DFT results

Compound & Case & Method & Remark & Result \\
\hline
Br-doped 2H-MoSe$_{2}$ (P63/mmc) with 2.08% of Se sites substituted (6.7×10²⁰ cm⁻³) & non-SOC calculation, bulk layered phase, ordered array of charge-neutral dopants, undoped lattice constants from r2SCAN+rVV10 & LAK on r2SCAN+rVV10 geometries & not checked against measurements; the sampled k-points may miss some valleys & Fermi level above the conduction band edge (undoped host with as many electrons in jellium) 0.131 eV \\
cerium-doped α-Ga$_{2}$O$_{3}$ (R-3c), 6.25% Ga-site substitution, 2.6×10²¹ cm⁻³ & periodic dopants in the neutral charge state, lattice vectors of the r2SCAN-relaxed undoped host, spin-orbit effects omitted & r2SCAN meta-GGA & not checked against measurements; the band is ill-defined, so it's taken as rigid; dopant states pin the Fermi level, so the carrier count is an estimate & Fermi level above the conduction band edge 0.491 eV \\
Si-site P-doped Si$_{3}$Ge (P-4m2, P/(P+Si) = 0.521%, N_P = 1.9×10²⁰ cm⁻³) & ordered alloy, periodic neutral doping, site next to 4 Si atoms, host r2SCAN lattice (no dopant-induced strain), site symmetry -42m, without spin-orbit coupling & TASK on r2SCAN geometries & not checked against measurements; another form is close in energy, and other methods may prefer it; the sampled k-points may miss some valleys & Fermi level above the conduction band edge (undoped host with as many electrons in jellium) 0.269 eV \\
heavily aluminum-doped ZnTe (F-43m, 1.1×10²¹ dopant atoms/cm³ on 6.25% of the zinc sites) & neutral dopants in a periodic supercell, lattice constants fixed at the undoped r2SCAN+rVV10 values, without SOC & r2SCAN meta-GGA & not checked against measurements; the sampled k-points may miss some valleys & Fermi level above the conduction band edge 0.649 eV \\
P-4m2 phase of InAlP$_{2}$ in which silicon substitutes for 12.5% of the aluminum atoms (1.4×10²¹ dopants per cm³) & ordered alloy, neutral dopants in a periodic supercell, undoped r2SCAN lattice parameters, without SOC & HSE06 on r2SCAN geometries & not checked against measurements; the sampled k-points may miss some valleys & Fermi level above the conduction band edge (undoped host with as many electrons in jellium) 0.437 eV \\
MgZnO$_{2}$:Mo (Pmc2₁, No. 26) with Mo substituting for 3.12% of the Mg (6.6×10²⁰ cm⁻³) & ordered alloy, periodic array of neutral dopants, at the undoped r2SCAN lattice, site symmetry 1, no spin-orbit coupling & TASK on r2SCAN geometries & not checked against measurements; another form is close in energy, and other methods may prefer it; dopant states pin the Fermi level, so the carrier count is an estimate & Fermi level above the conduction band edge (undoped host with as many electrons in rigid bands) 0.491 eV; density of states at the Fermi level (undoped host with as many electrons in rigid bands) 1.3e+21 per eV per cm³ \\
Zn$_{2}$SnO$_{4}$ (P$_{4122}$) with 12.5% of the Sn sites occupied by W (1.5×10²¹ cm⁻³) & periodic dopants in the neutral charge state, lattice vectors of the r2SCAN-relaxed undoped host, spin-orbit effects omitted & r2SCAN meta-GGA & not checked against measurements; dopant states pin the Fermi level, so the carrier count is an estimate & Fermi level above the conduction band edge (undoped host with as many electrons in rigid bands) 0.583 eV; density of states at the Fermi level (undoped host with as many electrons in rigid bands) 9.3e+20 per eV per cm³ \\
P-site-doped AlP (F-43m) with 7.6×10²⁰ Te atoms per cm³ (3.12% of that sublattice) & periodic dopants in the neutral charge state, lattice vectors of the r2SCAN-relaxed undoped host, spin-orbit effects omitted & TASK on r2SCAN geometries & not checked against measurements & Fermi level above the conduction band edge (undoped host with as many electrons in rigid bands) 0.370 eV; density of states at the Fermi level (undoped host with as many electrons in rigid bands) 3.5e+21 per eV per cm³ \\
Ge-doped InGaZnO$_{4}$ (R3m, 4% of Ga sites, 4.9×10²⁰ cm⁻³) & periodically doped crystal, Ga and Zn segregated by layer, neutral dopants, cell held at the pristine r2SCAN size and shape, no spin-orbit interaction & r2SCAN meta-GGA & not checked against measurements & Fermi level above the conduction band edge 0.789 eV \\